Calculated properties

Task: estimate the MACE-MPA-0 (machine-learned potential) result for Pd6Cu2B (space group Fm-3m, No. 225) (+1% equibiaxial strain in (001)).
Answer: total energy per atom referenced to zero strain 1.321 meV atom⁻¹ and mean biaxial stress (tension positive) 1.442 GPa

Task: estimate the r²SCAN result for Nb12WO33 (space group C2, No. 5) (-0.5% equibiaxial strain in (100)).
Answer: total energy per atom referenced to zero strain 0.495 meV atom⁻¹ and mean biaxial stress (tension positive) -1.187 GPa

Task: estimate the MACE-MPA-0 (machine-learned potential) result for Ca6HfS8 (space group Fm-3m, No. 225) (+1.5% axial strain in the [111] direction).
Answer: total energy per atom referenced to zero strain 1.238 meV atom⁻¹ and applied uniaxial stress (σ > 0 for tension) 1.089 GPa

Q: What does SevenNet-l3i5 (machine-learned potential) give for Ta3O8 (space group Pmma, No. 51) (-1.5% axial strain in the [010] direction)?
A: The total energy per atom referenced to zero strain is 4.447 meV atom⁻¹ and the applied uniaxial stress (σ > 0 for tension) is -6.383 GPa.

Q: What does r²SCAN give for strontium pyrotantalate (Sr2Ta2O7) (space group Cmc21, No. 36) (under biaxial strain of +3% in the (001) plane, other dimensions fixed)?
A: The total energy per atom referenced to zero strain is 25.24 meV atom⁻¹ and the mean biaxial stress (tension positive) is 9.386 GPa.

Task: estimate the r2SCAN+D3(BJ) result for W2MoSe4Te2 (space group P3m1, No. 156) (+1.5% equibiaxial strain in (0001)).
Answer: total energy per atom referenced to zero strain 6.186 meV atom⁻¹ and mean biaxial stress (tension positive) 2.919 GPa

Q: What does r²SCAN give for orthorhombic antiperovskite Ca3SiO (space group Pnma, No. 62) (-2.25% axial strain in the [100] direction)?
A: The total energy per atom referenced to zero strain is 4.536 meV atom⁻¹ and the applied uniaxial stress (σ > 0 for tension) is -3.008 GPa.

Task: estimate the PET-OMAD-S (machine-learned potential) result for ZrTa3C4 (space group C2/m) (+0.8% uniaxial strain along [100]).
Answer: total energy per atom referenced to zero strain 0.691 meV atom⁻¹ and applied uniaxial stress (σ > 0 for tension) 2.459 GPa

Task: estimate the r2SCAN+D4 result for carbon dioxide phase III (+2.25% equibiaxial strain in (010)).
Answer: total energy per atom referenced to zero strain 0.736 meV atom⁻¹ and mean biaxial stress (tension positive) 0.357 GPa

Q: What does MACE-MPA-0 (machine-learned potential) give for BaPbAl4S8 (space group P422) (+3% biaxial strain in the (100) plane, other dimensions held)?
A: The total energy per atom referenced to zero strain is 12.62 meV atom⁻¹ and the mean biaxial stress (tension positive) is 2.479 GPa.

Q: What does HSE give for TiRh7 (space group Fm-3m) (-2% biaxial strain in the (110) plane)?
A: The total energy per atom referenced to zero strain is 19.48 meV atom⁻¹ and the mean biaxial stress (tension positive) is -11.77 GPa.

Q: What does MACE-MPA-0 (machine-learned potential) give for Sn7Se5Te2 (space group R-3m) (+1.12% shear strain between [0001] and [1-100])?
A: The total energy per atom referenced to zero strain is 0.381 meV atom⁻¹ and the shear component of the stress tensor is 0.376 GPa.